Formula, Space group, Functional, Result
MgFeB14, Imma, DFT (r2SCAN), electron effective mass 0.54 m_0
LiYbO2, I41/amd, hybrid DFT (HSE06), computed band gap 4.80 eV
CoIr2Ga3, P4/mmm, DFT (r2SCAN), mean Bader effective charge Q_B of Co -0.23 e; mean Bader effective charge Q_B of Ir -0.93 e; mean Bader effective charge Q_B of Ga 0.70 e
Tl2PdI2Cl4, C2/m, r2SCAN+rVV10, normalized first moment of the occupied I 5p projected density of states about the VBM -1.99 eV; chlorine 3p occupation number per atom 5.4; normalized first moment of the occupied Cl 3p projected density of states about the VBM -2.78 eV
C12H15Cl3, P-1, r2SCAN+rVV10, mean Bader effective charge Q_B of C 0.01 e; mean Bader effective charge Q_B of H 0.05 e; mean Bader effective charge Q_B of Cl -0.31 e
Ti5TaCo4, P4/mmm, DFT (r2SCAN), Ti 3d projected DOS at the Fermi level (states/eV per Ti atom) 0.85; Ta 5d projected DOS at the Fermi level (states/eV per Ta atom) 0.55; Co 3d projected DOS at the Fermi level (states/eV per Co atom) 0.21
TaMnRhPt, Pmmm, DFT (r2SCAN), magnetic moment 0.72 μ_B/atom
BaBeUS4, P21/m, r2SCAN shifted to the HSE06 gap, "n(589 nm, E ⊥ ab) 2.60; refractive index at 589 nm for light polarized along a 2.72; refractive index n along [010] at λ = 589 nm 2.91"
CuMnTe2, P-4m2, r2SCAN+rVV10, position of the reflectivity dip 720 nm; minimum reflectance of the dip 5 %
Mg4Ni, Ibam, DFT (r2SCAN), mean Mg Bader volume 14.2 Å^3; mean Ni Bader volume 40.8 Å^3
Tl4O3, P21/m, r2SCAN+rVV10 shifted to the HSE06 gap, computed optical absorption onset relative to E_g 0.77 eV; direct absorption onset at α = 10 μm⁻¹ 2.33 eV; α at 589 nm (direct transitions only) 3.1 per μm; maximum theoretical PV efficiency for a 0.5-micrometer-thick absorber (direct absorption only) 16.1 %
CsTlFeBr4, P21/m, r2SCAN+U+rVV10, shortest Fe–Br distance 2.43 Å; shortest Tl–Br distance 3.29 Å; shortest Cs–Br distance 3.51 Å